Computed values

C2H6 adsorbed on the Mo (110) facet was studied in detailed balance with unit sticking on rev-vdW-DF2 (remark: this method missed its lab check on binding energies), where its lg(k_des/s⁻¹) at T = 200 °C equals 11.6, its lg(k_des/s⁻¹) at T = 300 °C equals 12.0 and its lg(k_des/s⁻¹) at T = 400 °C equals 12.2. MoCl5 on a tetragonal MoSi2(110) surface terminated by both Mo and Si atoms was studied in detailed balance with unit sticking on r2SCAN+rVV10//rev-vdW-DF2 (remark: the same calculation in rev-vdW-DF2 missed its lab check on binding energies), where its lg(k_des/s⁻¹) at T = 200 °C equals -44.9, its lg(k_des/s⁻¹) at T = 300 °C equals -33.9 and its lg(k_des/s⁻¹) at T = 400 °C equals -26.1. Within detailed balance with unit sticking on rev-vdW-DF2, CH3CH2CH2CH3 adsorbed on Ru(10-15) (remark: this method missed its lab check on binding energies) is found to have a lg(k_des/s⁻¹) at T = 200 °C of 7.8, a lg(k_des/s⁻¹) at T = 300 °C of 9.2 and a lg(k_des/s⁻¹) at T = 400 °C of 10.2. Within detailed balance with unit sticking on rev-vdW-DF2, SiF3N(CH3)2 adsorbed on Si-terminated C49-TiSi2(021) (axes a < c < b) (remark: this method missed its lab check on binding energies) is found to have a lg(k_des/s⁻¹) at T = 200 °C of 12.2, a lg(k_des/s⁻¹) at T = 300 °C of 13.0 and a lg(k_des/s⁻¹) at T = 400 °C of 13.5.